Calculated properties

We ran DFT-r2SCAN on an O atom (bonded to 4 In; 2.92 Å from the defect) at an O vacancy holding two H (charge +2; as one H on metal and a hydroxyl; the missing O was bonded to 2 In and 1 Ga; nearest metals Ga at 1.8 Å, In at 2.3 Å, In at 2.4 Å, Ga at 3.2 Å and In at 3.4 Å) in reduced-density amorphous InGaZnO₄ (ρ = 5.24 g cm⁻³) (remark: such values missed their lab check; a learned potential made the glass) and found that its nuclear quadrupole coupling constant C_Q of ¹⁷O is 3.42 MHz and its quadrupole asymmetry parameter η is 0.71.